First-principles data

Q: What does RPBE ΔSCF on r2SCAN+rVV10 geometries give for a surface Cu atom (bonded to 9 Cu, and to Cl of the adsorbate; 0.1 Å above the adsorbate-free surface's top heavy atom; one of 4 alike) beside reacted Al2Cl6 (split into Al2Cl5 (on Cu) and Cl (on Cu)) on clean Cu(111) surface (coverage 1.14 per nm²) (remark: its lab check passed, but had no case like this; other products may be lower)?
A: The Cu 2p3/2 core-electron binding energy (CEBE) from EF on a scale anchored to one measured line is 932.56 eV and the Cu 2p3/2 binding energy shift relative to the substrate peak is -0.25 eV.